Sc$_3$GeC (Cmcm, orthorhombic)
functional: r2SCAN meta-GGA
mean Bader basin volume (Sc): 12.3 Å³
mean Bader basin volume (Ge): 32.4 Å³
mean Bader basin volume (C): 18.6 Å³

SrSF (C2/m, monoclinic)
functional: HSE06 hybrid DFT
calculated band gap: 3.93 eV

SrAs2Se4 (P1)
functional: HSE06 hybrid DFT
calculated least direct gap: 1.68 eV
calculated band gap with spin-orbit coupling: 1.45 eV

HfCoRhIn (F-43m, cubic)
functional: r2SCAN meta-GGA
net moment: 0.00 μB/atom

Fr$_3$Sr$_2$F$_7$ (I4/mmm, tetragonal)
functional: r²SCAN shifted to the HSE06 gap
refractive index at long wavelengths: 1.52
electronic permittivity: 2.32
refractive index at 589 nm: 1.53
birefringence at long wavelengths: 0.002
birefringence at 589 nm: 0.002
Abbe number: 80

TiTaMoCo (F-43m, cubic)
functional: r2SCAN meta-GGA
mean Bader charge (Ti): 1.29 e
mean Bader charge (Ta): 0.62 e
mean Bader charge (Mo): -0.95 e
mean Bader charge (Co): -0.96 e

Zr$_2$Ti$_4$Au$_3$N$_3$ (C2/c, monoclinic)
functional: r2SCAN meta-GGA
states at Fermi level with spin-orbit coupling: 0.52 per eV per atom

double half-Heusler Ti$_2$FeNiSb$_2$
functional: r2SCAN meta-GGA
electrons per atom (filled shells, Sb 5s): 1.5
band centre from the valence band top (filled shells, Sb 5s): -10.09 eV
electrons per atom (filled shells, Sb 5p): 3.8
band centre from the valence band top (filled shells, Sb 5p): -3.58 eV